* diamond cubic Si, Ag_{Si} defect, charge -2, spin 1/2, about C1 symmetry, nucleus: Si with 4 Si at 2.34 to 2.37 Å, 5.92 Å from the atom with the most spin: PBEsol on HSE06 geometries net spin within the atom's Voronoi cell 0.020 electrons
* 4H-SiC, O_{C}-As_{Si}, 4H polytype, charge +2, spin 1/2, on the hexagonal site of C and the quasi-cubic site of Si, about Cs symmetry, nucleus: Si with 4 C at 1.87 to 1.89 Å, 2.98 Å from the atom with the most spin: PBEsol on HSE06 geometries net spin within the atom's Voronoi cell 0.024 electrons
* α-quartz SiO2 [P3221], As on Si's site next to interstitial H, charge -1, spin 1/2, about C1 symmetry, nucleus: Si with 4 O at 1.60 to 1.63 Å, 3.04 Å from the atom with the most spin: r2SCAN on HSE06 geometries (remark: this charge is never the stable one) net spin within the atom's Voronoi cell 0.002 electrons
* β-Si3N4 [P63/m], interstitial H next to interstitial O, charge 0, spin 1/2, about C1 symmetry, nucleus: Si with 4 N at 1.73 to 1.74 Å, 2.96 Å from the atom with the most spin: r2SCAN on HSE06 geometries (remark: this charge is never the stable one) net spin within the atom's Voronoi cell -0.001 electrons